According to DFT-PBE, NiAs-type MnSb in P63/mmc (+2% biaxial strain in the (0001) plane) has a lattice constant a of 4.175 Å, a lattice constant c of 5.539 Å, a density of 7.020 g/cm³, a mean distance to the nearest neighbour of 2.775 Å, a shortest distance from Mn to its first shell of neighbours of 2.769 Å and a longest distance from Mn to its first shell of neighbours of 2.780 Å. Experimentally, unstrained MnSb (NiAs type, P63/mmc) has a = 4.12, c = 5.78 Å (composition may deviate from nominal). Experimentally, unstrained MnSb (hexagonal, P63/mmc) has a density of 6.9 g/cm³ (298 K).